Calculations on a C atom (bonded to 2 O and C) of intact adsorbed tBuCOOH on bare (111)-oriented copper surface (at a coverage of 1.14/nm²) with r²SCAN+rVV10 yield a shortest C–O bond length of 1.23 angstrom, a max. C-O bond distance of 1.32 angstrom, a C–C bond length of 1.51 angstrom and a perpendicular height above the outermost heavy atom of the adsorbate-free substrate of 3.0 angstrom.
With r²SCAN+rVV10, we obtain for a C atom (in C2F3O2; bonded to 2 O and C) of the adsorbed product of the step OH* + CF3COOH → O2CCF3* + H2O on MgO(111) (hydroxylated, bridging OH: 13.1 nm⁻²) (at a coverage of 1.09/nm²) (remark: the product may have lower forms) a shortest C–O bond length of 1.22 angstrom, a max. C-O bond distance of 1.28 angstrom, a C–C bond length of 1.57 angstrom and a perpendicular height above the outermost heavy atom of the adsorbate-free substrate of 1.6 angstrom.
Calculations on a C atom (bonded to 2 O and C, and to N of the surface) of intact adsorbed CF3COOH on clean TiN(100) (at a coverage of 0.86/nm²) with r²SCAN+rVV10 (remark: at best metastable, as a reacted form is lower) yield a shortest C–O bond length of 1.32 angstrom, a max. C-O bond distance of 1.51 angstrom, a C–C bond length of 1.54 angstrom, a distance from adsorbate C to the bonded surface N atom of 1.46 angstrom and a perpendicular height above the outermost heavy atom of the adsorbate-free substrate of 1.7 angstrom.